DFT results

* AgAuCl6Cs2 (space group Fm-3m): r2SCAN+rVV10 magnetic moment 0.00 μB/atom
* BiCuO8W2 (space group P-1): r2SCAN meta-GGA magnetic moment 0.00 μB/atom